Calculated properties

[LDA] (11-20)-oriented trigonal ordered In0.5Ga0.5P surface [P3m1], 8.0 Å film: E_vac − E_VBM = 5.56 eV
[optB86b-vdW] (010)-oriented orthorhombic K4HfCS6 surface [Imm2], 5.7 Å film: E_vac − E_VBM = 4.11 eV
[r²SCAN] (10-10)-oriented rhombohedral ordered Cd0.5Mg0.5O surface [R-3m], 5.4 Å film: E_vac − E_VBM = 4.09 eV
[PW91] (10-10)-oriented hexagonal ZnTe surface [P6_3mc], 7.5 Å film: E_vac − E_VBM = 5.32 eV [experiment: ZnTe (phase not stated): ionisation energy 5.76 eV (photothreshold)]
[PBE] (11-20)-oriented trigonal In2AlSb3 surface [P3m1], 9.1 Å film: E_vac − E_VBM = 4.52 eV
[HSE06] GeSb2Se2Te2 [R3m], sheet, 1 layer (remark: doubtful): E_vac − E_VBM = 5.31 eV
[HSE06@PBE] AlBN2 [Cm], (010) surface, 5.3 Å film: E_vac − E_VBM = 5.87 eV
[PW91] (010)-oriented orthorhombic ordered Sn0.5Si0.5O2 surface [Cmmm], 16.1 Å film: E_vac − E_VBM = 7.05 eV
[optB86b-vdW] (100)-oriented orthorhombic GeSc2SeTe3 surface [Imm2], 14.5 Å film: E_vac − E_VBM = 4.91 eV
[PBE] (100)-oriented tetragonal BiSi2TaO8 surface [I-4m2], 10.3 Å film: E_vac − E_VBM = 6.60 eV
[LDA] InSbSe3, 2D slab: E_vac − E_VBM = 5.61 eV
[revTPSS] Al5PAs3Sb [R3m], (11-20) surface, 6.1 Å film: E_vac − E_VBM = 5.20 eV
[r²SCAN] rhombohedral SnSb2Te4 [R-3m], 2D slab, 2 layers: E_vac − E_VBM = 4.75 eV
[PBEsol] (10-10)-oriented hexagonal CsCdBr3 surface, 13.2 Å film: E_vac − E_VBM = 5.75 eV
[r²SCAN] (110)-oriented CsCl-type CsI surface [Pm-3m], 9.9 Å film: E_vac − E_VBM = 5.15 eV [experiment: CsI (Pm-3m): ionisation energy 6.4 eV (photoemission threshold)]
[PBE] (010)-oriented orthorhombic Be3ZnO4 surface [Amm2], 6.8 Å film: E_vac − E_VBM = 4.38 eV